rock-salt cerium monoxide, (001)-oriented surface, 7.4 Å thick film / HSE03 (remark: doubtful: it includes the strain energy of another functional's geometry) / surface energy per unit area 1.13 J/m2
monoclinic Rb2IrO2F4 (C2/m), (110)-oriented surface, 20.7 Å thick film / DFT-LDA (remark: doubtful: it includes the strain energy of another functional's geometry) / surface energy per unit area 0.37 J/m2
NaGaO2 (I-42d), (110) surface, 3.7 Å film / HSE06 hybrid DFT / surface energy per unit area 0.70 J/m2
tetragonal titanium aluminum antimonide Ti5AlSb2 (I4/mcm), (101)-oriented surface, 11.5 Å thick film / HSE06 hybrid DFT (remark: doubtful: it includes the strain energy of another functional's geometry) / surface energy per unit area 1.71 J/m2
tetragonal intermetallic Au8Al (I4/mmm), (101)-oriented surface, 3.6 Å thick film / HSEsol (remark: doubtful: it includes the strain energy of another functional's geometry) / surface energy per unit area 1.24 J/m2
Cs2CuAuCl6 (I4/mmm), (100) surface, 14.2 Å film / r²SCAN+SOC / surface energy per unit area 0.15 J/m2
Sr5Sn2 (C2/c), (001) surface, 12.6 Å film / PET-OMat-S (machine-learned potential) / surface energy per unit area 0.50 J/m2
hexagonal intermetallic Mg2Tl (P-62m), (10-10)-oriented surface, 7.0 Å thick film / DFT-LDA (remark: doubtful: it includes the strain energy of another functional's geometry) / surface energy per unit area 0.67 J/m2
Ti2CAs (R-3m), (11-20) surface, 7.9 Å film / DFT-LDA (remark: doubtful: it includes the strain energy of another functional's geometry) / surface energy per unit area 2.27 J/m2
hexagonal Hf4InC2Sb (P-6m2), (11-20)-oriented surface, 6.7 Å thick film / PET-OMat-S (machine-learned potential) / surface energy per unit area 1.82 J/m2
Ag2CuAl2 (R3m), (11-20) surface, 4.3 Å film / EAM (force field) / surface energy per unit area 1.24 J/m2
triclinic intermetallic AuCuSn3 (P-1), (110)-oriented surface, 7.6 Å thick film / vdW-DF-cx (remark: doubtful: it includes the strain energy of another functional's geometry) / surface energy per unit area 0.76 J/m2
rhombohedral magnesium lutetium aluminum oxide MgLuAlO4 (R3m), (11-20)-oriented surface, 8.4 Å thick film / HSE06 hybrid DFT / surface energy per unit area 1.17 J/m2
tetragonal iron aluminum silicide Fe5Al4Si (P4/mmm), (101)-oriented surface, 5.5 Å thick film / MACE-MPA-0 (machine-learned potential) / surface energy per unit area 2.13 J/m2
tetragonal copper selenide Cu8Se (I4/mmm), (100)-oriented surface, 3.9 Å thick film / DFT (PBEsol) / surface energy per unit area 1.78 J/m2
rhombohedral KOsF6 (potassium hexafluoroosmate(V)) (R-3), (11-20)-oriented surface, 11.3 Å thick film / vdW-DF-C09 / surface energy per unit area 0.25 J/m2